Formula; Symmetry; Case; Theory; Remark; Result
Cd5SSe2Te2; R3m; -; r²SCAN; -; volume per atom 31 Å³ per atom
hexagonal molybdenum dinitride; P63/mmc; P = 5 GPa; r²SCAN; -; (V − V_0)/V_0 -1.430 %
trigonal Mn5Ge; P-3m1; -; PET-OMat-S (machine-learned potential); -; "C44 61.43 GPa; Hill-averaged Poisson ratio 0.290; isotropic aggregate V_P 5.338 km s⁻¹; v_t (polycrystal) 2.904 km s⁻¹; θ_D from the mean sound velocity 425.0 K"
tetragonal Al3CuP2Se2; P-4m2; -; AM05; -; electron effective mass m* 0.40 mₑ
trigonal ScMgRbCl6; P312; -; PBEsol; -; "lowest ω_opt(Γ) (< 0 if imaginary) 55.51 cm^-1; relative permittivity ε_r (electronic contribution, averaged over directions) 2.736; isotropically averaged refractive index n(λ → ∞) 1.654; double refraction (n_e − n_o) -0.102"
orthorhombic WMoO5; Amm2; -; PET-MAD-S 1.6 (machine-learned potential); -; "G_H 74.97 GPa; VRH Young's modulus 201.9 GPa; Hill-averaged Poisson ratio 0.346; isotropic aggregate V_P 7.015 km s⁻¹; v_t (polycrystal) 3.400 km s⁻¹; θ_D from the mean sound velocity 481.8 K"
Hf2TiS5Se; Cm; +4.5% uniaxial strain along [100], other dimensions held; HSE06+D3(BJ); without LO-TO splitting; maximum zone-center phonon frequency (no LO-TO splitting) 355 cm^-1
cubic Co2TiGe; Fm-3m; biaxially strained by +1% in the (110) plane; PET-OMat-S (machine-learned potential); -; lowest ω_opt(Γ) (< 0 if imaginary) 184.7 cm^-1
rhombohedral AgAuNiSr; R3m; -; PBEsol; -; volume per atom 22 Å³ per atom
orthorhombic Ir2RuW; Amm2; -; PBEsol; -; θ_D from the mean sound velocity 463.9 K
cubic Ti4BN3; Pm-3m; in the unit cell of Hf4BN3; optB88-vdW; -; D(E) averaged from about 0.2 eV below to about 0.2 eV above E_F 0.476 states/eV per atom
NaMgAgF6; P312; -; r²SCAN; doubtful: the cells may be in different spin or electronic states, so their differences needn't come from the stated change; lowest ω_opt(Γ) (< 0 if imaginary) -142.3 cm^-1
cubic spinel V2MgO4; -; biaxially strained by +1% in the (001) plane; r2SCAN-L; not the ground state; net magnetization 0.6 μB/atom
tetragonal ordered Hf0.5Zr0.5TaSi; I4mm; -; r²SCAN; -; D(E) averaged from about 0.2 eV below to about 0.2 eV above E_F 0.436 states/eV per atom
rhombohedral ordered Mg0.25Hg0.75S0.75Se0.25; R3m; -; PET-OMAD-S (machine-learned potential); -; "C44 13.32 GPa; Hill-averaged Poisson ratio 0.375; isotropic aggregate V_P 3.378 km s⁻¹; v_t (polycrystal) 1.512 km s⁻¹; θ_D from the mean sound velocity 172.7 K"
monoclinic ordered ScSi0.75Ge0.25; Cm; -; PET-OMAD-S (machine-learned potential); -; "v_t (polycrystal) 4.173 km s⁻¹; θ_D from the mean sound velocity 526.1 K"